compound  space group  case  method  remark  result
FrK2NbO4  I-42m, no. 121  (100) face, 6.5 Å thick film  DFT-HSE06  -  average nearest-neighbour interatomic distance 2.170 Å; film thickness (nucleus to nucleus) 4.882 Å; shortest nearest-neighbor distance 1.823 Å
SnPb3O8  Pm  -  DFT-r2SCAN  -  calculated density 9.268 g/cm³; average nearest-neighbour interatomic distance 2.176 Å; unit-cell parameter a 5.580 Å; b-axis length 3.471 Å; cell length c 8.033 Å; angle β between the conventional lattice vectors a and c 90.80 deg
BeHgS2  Pmn21  -  DFT-PBEsol  -  v_t (polycrystal) 2.306 km/s; Debye temperature from elastic constants 288.2 K
SrNiO3  Pm-3m, no. 221  Zn_Ni, substitution level 1/8  MS-PBEl  doubtful  mean density of states in a window of roughly ±0.4 eV centred on E_F 0.760 states/eV per atom; spin polarization near E_F -32.91 %; total magnetization of the cell 5.752 μ_B; maximum local spin moment 0.506 μ_B